Simulation summary

rhombohedral ordered Mg0.5Zn0.5O in R-3m by DFT-LDA -> V/N 9 Å^3/atom